DFT results

With LAK on r²SCAN geometries, we obtain for an In atom (neighbours O at 2.04, 2.04, 2.05 and 2.06 Å; H at 2.10 Å; nearest metal Zn at 3.10 Å; 2.1 Å from the defect) at interstitial H (charge 0; as H on metal; nearest metals Zn at 1.7 Å, In at 2.1 Å, In at 3.0 Å, In at 3.1 Å and In at 3.2 Å) in amorphous In-Zn oxide (In:Zn = 5:1) (remark: a learned potential made the glass; the structure isn't a minimum in HSE06; this form is never the stable one in HSE06) a net s spin on the atom (in its PAW sphere) of -0.007 electrons, a net p spin on the atom (in its PAW sphere) of -0.007 electrons and a net d spin on the atom (in its PAW sphere) of 0.007 electrons.

With PBE0-D3(BJ)//ωB97X-D3(BJ), we obtain for the gas-phase dissociation SiCl2(NCMe) → SiCl(NCMe) + Cl (NCMe: acetonitrile) (remark: not checked against measurements) a bond dissociation energy at 0 K of 3.95 eV.

Calculations on In at the Σ5 symmetric tilt grain boundary with [001] tilt axis and (210) GB plane in bcc Mo (one solute per 0.89 nm² of boundary area) with r²SCAN (remark: not checked against measurements) yield a free-surface segregation energy from a substitutional site in bulk Mo (negative if bound) (solute left where the cleavage finds it) of -2.18 eV.

With r²SCAN+rVV10, we obtain for a regular Ga-O bond near the interface of amorphous HfO2 on amorphous InGaZnO4 (1.4 Å into the amorphous InGaZnO4 from interface 2, total charge 0, reaction: among the atoms of Ga-O + H2, a step that breaks Ga-O and H-H and forms Ga-O, In-H, Zn-O and O-H) (remark: one path at one site in one model; a more direct path may be much lower; not checked against measurements) a forward barrier of 0.86 eV and a reverse barrier of 0.98 eV.

With RPBE//PBE0-D3(BJ), we obtain for the gas-phase reaction AlH2(Me-amd) → AlH2 + Me-amd (Me-amd: N,N'-dimethylacetamidinate) (remark: not checked against measurements) a reaction enthalpy at 298 K of 434.1 kJ/mol.

With B3LYP-D4/C-PCM with no outer waters, we obtain for aqueous [Ru(C2H7O7P2)(H2O)5]²⁺ (octahedral, doublet, ligand bound by 1 phosphoryl O, protonated at alcohol O and phosphoryl O ×3; ligand, in any protonation state: 1-hydroxyethane-1,1-diphosphonate) a O-H bond length of the most positive H of 0.975 Å, a zero-point energy of 652.4 kJ/mol and a coordination number of Ru of 6.

Calculations on the reaction Cu(acac)* + H* → Cu* + Hacac* on Cu(111) (Hacac: acetylacetone (enol), acac: acetylacetonate) with harmonic transition-state theory on r²SCAN+rVV10//rev-vdW-DF2 (remark: the same calculation in rev-vdW-DF2 missed its lab check on barriers; the saddle is only one stage's, and another may be higher; DFT didn't follow the whole path) yield a log10 of the forward rate constant in s⁻¹ (200 °C, per site at unit coverages) of -0.9, a log10 of the forward rate constant in s⁻¹ (300 °C, per site at unit coverages) of 1.6, a log10 of the forward rate constant in s⁻¹ (400 °C, per site at unit coverages) of 3.4 and a log10 of the backward rate constant in s⁻¹ (300 °C, per site at unit coverages) of 8.4.

Calculations on the second intermediate in the aqueous cleavage of the Si-O bond of Si(OH)3-OGa(OH)2(H2O) (a cluster model of a silicate of Ga) by HF (3 further explicit waters, etchant at 1 mol/L, associative path; at this point: adduct) with B3LYP-D4/C-PCM yield a Si-O distance (bond to the leaving group) of 1.807 Å, a Si-F distance (new bond) of 1.720 Å and an angle between the new bond and the bond to the leaving group of 177 degrees.

Calculations on the reaction [C6H6N]* + HfCl4 → Cl* + [C6H6N]HfCl3 at a full inhibitor layer of aniline (bound by aniline + OH* → C6H6N* + H2O; 2.7 per nm²) on amorphous MoO3, OH coverage 4.1 nm⁻² (native MoOx model) (1.46 nm² periodic slab model) with r²SCAN+rVV10 (remark: not checked against measurements; one patch of a glass that a learned potential made) yield a reaction energy (from the separated reactants to the separated products) of 0.61 eV.

With ωB97M-V//ωB97X-D3(BJ), we obtain for the exchange reaction MoO2I2(g) + SiH2Cl2(g) → MoO2ClI(g) + SiH2ClI(g) (remark: not checked against measurements) an activation enthalpy at 298 K (from separated reactants, singlet path) of 104.4 kJ/mol.

With PBEsol ΔSCF on r²SCAN+rVV10 geometries, we obtain for a C atom (bonded to H, 2 C and N; one of 2 alike) of intact adsorbed SiH3(NiPr2) on dried amorphous SiO2, with strained, exposed Si and 1.4 free OH per nm² (coverage 0.69 per nm²) (remark: not checked against measurements; one small patch, and a learned potential made the glass; the surface is metastable, as it has a lower form; at best metastable, as a reacted form is lower) a core-level C 1s binding-energy shift (relative to C bonded to H, N and 2 C in gaseous SiH3(NiPr2)) of 0.49 eV.

With r²SCAN+rVV10, we obtain for dicobalt hexacarbonyl tert-butylacetylene adsorbed on TiN(111), with a full layer of NH in the places of the next N (not dissociated, surface concentration 0.68E14 cm-2) (remark: an idealized termination) a shortest nonbonded distance from adsorbate H to surface Ti of 3.23 Å, a largest change in Co-Co bond length on adsorption of 0.139 Å, a largest change in Co-C bond length on adsorption of 0.036 Å and a largest change in C-C bond length on adsorption of -0.014 Å.

With ωB97M-V//PBE0-D3(BJ), we obtain for the gas-phase reaction Se(SiMe3)2 + NH3 → Se(SiMe3)(NH2) + SiHMe3 (remark: not checked against measurements) a reaction enthalpy at 298 K of 167.7 kJ/mol, a Gibbs energy of reaction at 298 K and 1 bar of 159 kJ/mol, a Gibbs energy of reaction at 500 K and 1 bar of 152 kJ/mol and a Gibbs energy of reaction at 700 K and 1 bar of 145 kJ/mol.

With PBE0-D3(BJ)//ωB97X-D3(BJ), we obtain for the gas-phase electron-impact dissociative ionization C2F3Br + e⁻ → Br⁺ + C2F3 + 2e⁻ (parent molecule: bromotrifluoroethylene) a thermochemical threshold energy at 0 K of 15.22 eV.

With ωB97M-V//ωB97X-D3(BJ), we obtain for gaseous [ZnF2]2 (name: zinc difluoride dimer) a change in the cation's energy on relaxing from the neutral's geometry (the cation is rearranged) of -0.52 eV and a change in the anion's energy on relaxing from the neutral's geometry (the anion is rearranged) of -1.12 eV.

Calculations on a surface O atom (bonded to H and In, and to Ga of the adsorbate; 0.1 Å above the adsorbate-free surface's top heavy atom) beside reacted GaMe3 (split into C2H6Ga (on O) and CH3 (on Ga)) on OH-terminated amorphous InGaZnO4 (6.9 OH nm⁻²) (adsorbed at an areal density of 0.86/nm²) with r²SCAN on r²SCAN+rVV10 geometries (remark: one small patch, and a learned potential made the glass; the surface is metastable, as it has a lower form; other products may be lower) yield a Bader charge of O (ground state) of -1.29 e and a Bader charge of O (with the core hole, counting its charge) of -0.81 e.

Calculations on the gas-phase reaction Al(C2H5)2(CH3O) → Al(C2H5)2 + CH3O with a collision-limit estimate on r²SCAN-D4//PBE0-D3(BJ) with Lindemann falloff (remark: not checked against measurements) yield a log10 of an upper bound on the rate constant in s⁻¹ (300 °C, in 100 Pa of N2) of -22.6.

With ωB97X-D3(BJ), we obtain for gaseous Si(SiMe3)Cl3⁻ (doublet, anion of: trichloro(trimethylsilyl)silane) a lowest Hirshfeld spin population on one Cl atom of 0.05 and a highest Hirshfeld spin population on one Cl atom of 0.16.

With PBE0-D3(BJ), we obtain for the gas-phase reaction Zr(NMe2)3(OMe) → Zr(NMe2)3 + OMe a Zr-O distance to the leaving ligand in the reactant of 1.944 Å, a total Wiberg-Mayer bond order to the leaving ligand of 0.92, a relaxed force constant of the bond that breaks of 343 N/m, a Bader charge on the leaving ligand in the reactant of -0.68 e and an electronic dissociation energy to unrelaxed fragments of 499 kJ/mol.

Calculations on NH2 adsorbed on hydroxylated hexagonal La2O3(0001), with 10.0 OH per nm² (coverage 0.83 per nm², intact) with r²SCAN+rVV10 (remark: one of several forms of this termination; the surface is metastable, as it has a lower form) yield a shortest bond from adsorbate N to surface La of 2.73 Å, a shortest hydrogen bond (N-H···O, from the adsorbate's H to the acceptor) of 2.14 Å and a largest change in N-H bond length on adsorption of 0.005 Å.

Calculations on the ligand transfer F* + Hacac → acac* + HF, which hands acac to a top Al atom (originally bonded to 3 O and 3 F) on fluorinated α-Al2O3(0001), with 15.3 F per nm² (1.37 nm² cell) with HSE06-D3(BJ)//r²SCAN+rVV10 (remark: not checked against measurements; a surface atom is also pulled from its site; the product has a lower form) yield a reaction energy (from the separated reactants to the separated products) of 2.45 eV and a desorption energy of the gaseous product of 0.79 eV.

Calculations on F-atom loss on electron ionization of gaseous SiHF2Cl (products: SiHFCl⁺ + F + 2 e⁻) with CCSD(T)//ωB97X-D3(BJ) (remark: not checked against measurements) yield a thermochemical threshold energy at 0 K of 14.89 eV.

With PBEsol, we obtain for diffusion of the Al vacancy in bulk RuAl (remark: the same calculation in r2SCAN missed its lab check; not relaxed in its magnetic state) a migration barrier of 2.68 eV.

With r²SCAN, we obtain for a free-standing (100) slab, 0.73 nm thick, of ruthenium monosilicide (space group Pm-3m) (5-atomic-layer slab, Si termination on both surfaces, 300 K, current ∥ [010]) (remark: not checked against measurements; magnetic here, unlike the bulk, perhaps spuriously) a ballistic conductance per width of 5.92 G₀/nm, a ballistic conductance per cross-sectional area of 0.629 ×10¹⁵ S/m², a ratio to the bulk's ballistic conductance per area of 1.45, a ratio to the bulk's conductivity (at the same constant relaxation time) of 0.637 and a share of the ballistic conductance in the majority spin channel of 43 %.

Calculations on an isolated neutral Rb–Ta atom pair (lowest state found, referenced to the free atoms) with scalar-relativistic MP2 (remark: not checked against measurements; lacks spin-orbit coupling, which matters here) yield an interaction energy (1.8 Å apart) of 8.682 eV, an interaction energy (2.4 Å apart) of 0.925 eV, an interaction energy (2.6 Å apart) of 0.225 eV and an interaction energy (2.8 Å apart) of -0.209 eV.

Calculations on Al-terminated θ-CuAl2(100) under a thin melt-quenched SiO2 layer (overlayer of 39 atoms/nm², averaged over 2 samples, substrate cut with its top layer 1.09 Å above the next (Al) layer, surface cell area 115 Å²) with r²SCAN + Boltzmann transport (remark: this method missed its lab check on pure metals; a learned potential made the layer; the bare face reconstructs in this cell) yield a diffuseness 1 - p of electron scattering (share of drift momentum lost, 0 if specular) of 0.808, an added resistivity times thickness per surface of a thick film (averaged over current directions) of 11.79 μΩ cm nm, an added resistivity times thickness per surface of a thick film (current along [001]) of 10.35 μΩ cm nm and an added resistivity times thickness per surface of a thick film (current along [010]) of 13.22 μΩ cm nm.

With harmonic transition-state theory on optB88-vdW//rev-vdW-DF2, we obtain for the splitting of surface-bound NbF into adsorbed niobium and fluorine atoms on Si-terminated NbSi2(10-12) (remark: the same calculation in rev-vdW-DF2 missed its lab check on barriers; the saddle has no imaginary mode on a rigid slab; an earlier saddle may be higher) a log10 of the forward rate constant in s⁻¹ (200 °C) of 3.2, a log10 of the forward rate constant in s⁻¹ (300 °C) of 4.8 and a log10 of the forward rate constant in s⁻¹ (400 °C) of 6.0.

With scalar-relativistic ωB97M-V, we obtain for an isolated neutral In–W atom pair (lowest state found, referenced to the free atoms) (remark: not checked against measurements) an interaction energy (0.9 Å apart) of 435.4 eV and an interaction energy (1 Å apart) of 273.2 eV.

With rev-vdW-DF2//r²SCAN+rVV10, we obtain for the reaction BuNH2 → C4H10N* + H* (by C-H scission; BuNH2 = butylamine) on bare ruthenium(0001) (1.01 nm² periodic slab model) (remark: not checked against measurements) a reaction energy (from the separated reactants to the adsorbed products) of -1.77 eV.

With harmonic transition-state theory on RPBE//rev-vdW-DF2, we obtain for the fragmentation of the adsorbed Al(acac)Cl complex into surface-bound AlCl and acac species on CoAl(110) terminated by a layer of aluminum and cobalt atoms (acac: acetylacetonate) (remark: DFT didn't follow the whole path) a log10 of the backward rate constant in s⁻¹ (300 °C, per site at unit coverages) of 8.9.

With r²SCAN+rVV10, we obtain for iPrOH adsorbed on bare NiSi(010), in the setting Pnma, whose b is the shortest axis (not dissociated, surface concentration 0.89E14 cm-2) (remark: the thin slab distorts; the surface is metastable, as it has a lower form) a deformation energy of the surface of 0.05 eV, a deformation energy of the adsorbate of 0.16 eV, an interaction energy of the deformed adsorbate and surface of -1.49 eV and a nonlocal dispersion term of the adsorption energy of -0.33 eV.

Calculations on gaseous Ta(NtBu) (name: (tert-butylimido)tantalum) with binary-encounter-Bethe (BEB) theory on Hartree-Fock orbitals with an ωB97M-V threshold (remark: not checked against measurements; its ionization threshold is unsure; Hartree-Fock's electronic state may differ from DFT's) yield a total electron-impact ionization cross section at 50 eV of 17.6 Å², a total electron-impact ionization cross section at 70 eV of 18.2 Å², a total electron-impact ionization cross section at 100 eV of 17.5 Å², a total electron-impact ionization cross section at 200 eV of 13.6 Å², a total electron-impact ionization cross section at 500 eV of 7.92 Å² and a total electron-impact ionization cross section at 1000 eV of 4.79 Å².